[r2SCAN+D4] ErCl2 in F-43m, (210) surface: surface energy = 0.4 J/m2